DFT results

Formula  Case  Method  Remark  O K-edge absorption cross section at the 1st of 2 peaks [Mb]  Oxygen K-edge photoabsorption cross section at peak 2 of 2 [Mb]
a-InGaZnO4 at a low density of 5.24 g/cm³  O atom (of a hydroxyl; neighbours Ga at 1.88 Å (which has 4 O), In at 2.17 Å (5 O); H at 0.977 Å; 0.98 Å from the defect) at interstitial H (charge +1; as a hydroxyl; nearest metals Ga at 2.3 Å, Zn at 2.5 Å, In at 2.6 Å, Ga at 2.8 Å and Zn at 3.4 Å), 1 eV broadening, energy scale calibrated to ZnO's measured peak  r2SCAN with a full core hole  not checked against measurements; a learned potential made the glass; includes a lasting rearrangement of the glass  1.32  1.15